MoNi3 in Pmmm was studied in rSCAN, where its calculated E_g equals 0.0 eV.